Simulation summary

Formula & Space group & Case & Functional & Remark & Result \\
\hline
Fe2RuBa3O9 & P-3m1 & - & HSE06 hybrid DFT & - & net magnetic moment μ 0.80 Bohr magnetons per atom \\
LiCsI2 & P4/nmm & - & DFT (PBEsol) & without LO-TO splitting & maximum zone-center phonon frequency (no LO-TO splitting) 330 cm^-1 \\
K2HOBr & P21/m & - & HISS+SOC & - & calculated energy gap 5.75 eV \\
Ba2Bi2O2Te3 & C2/m & (010) surface, 4.3 Å film & r2SCAN meta-GGA & - & CBM depth below vacuum 2.83 eV \\